First-principles data

[DFT (r2SCAN)] Fe4CoSi (P4/mmm, no. 123), (001) slab: workfunction = 4.8 eV
[r²SCAN with the RPA's correction] GaAl2N3 (Cmc21, no. 36), neutral nitrogen-site vacancy: V_N formation energy (RPA-corrected) = 5.23 eV
[r²SCAN+rVV10] LaMg3Ag2 (P6/mmm, no. 191): enthalpy of formation = -0.2 eV/atom
[DFT-PBEsol] Ba3Al2Sn2 (Immm, no. 71): bulk elastic modulus = 34 GPa
[DFT (r2SCAN)] CaMnFeGe2 (I-4m2, no. 119), (001) slab: workfunction = 2.7 eV
[DFT (r2SCAN)] Fe3NiP2 (Pmc21, no. 26): minimum swap energy ΔE_swap over pairs of unlike atoms = -0.45 eV
[r²SCAN+rVV10] MgBe2Te3 (Cmc21, no. 36), (010) slab: surface energy per unit area = 0.5 J/m²
[DFT (r2SCAN)] Nb2Fe3Co (P63/mmc, no. 194): density = 8.41 g/cm3, energy relative to competing phases = 51 meV/atom, energy of cohesion = 5.30 eV/atom, D(E_F) = 1.12 per eV per atom
[DFT (r2SCAN)] Mo6Fe3NiN2 (P21, no. 4), (111) slab: surface energy per unit area = 2.7 J/m²
[evGW0 from r²SCAN] Ag2MgGeTe4 (I-4): smallest direct gap from eigenvalue self-consistent GW0 = 1.30 eV
[DFT (r2SCAN)] B2 ZrPt: calculated band gap = 0.0 eV [experiment: ZrPt (Cmcm): band gap 0 eV (a metal, no gap)]
[hybrid DFT (HSE06)] Ca4GeN4 (P21/c, no. 14): calculated minimum vertical gap between the valence and conduction bands = 2.46 eV, calculated E_gap with SO coupling = 2.46 eV
[an optimally tuned hybrid with spin-orbit coupling] dimorphite (tetraarsenic trisulfide) (Pnma, no. 62): calculated band gap = 3.4 eV
[PBE0] Ca6TiO8 (Fm-3m, no. 225): magnetization M = 0.0 Bohr magnetons per atom
[HSE06+D3] Li2ZnSnTe4 (I-42m, no. 121): calculated band gap = 1.4 eV
[r²SCAN+rVV10] ordered Mg0.75Cd0.25Se (P-43m, no. 215), cadmium self-interstitial: Cd–host binding energy for a single guest atom = -2.92 eV, relaxation volume Ω_rel of an interstitial cadmium atom = 27.5 Å³, change in total magnetization of the cell upon insertion of one Cd atom = 0.00 μ_B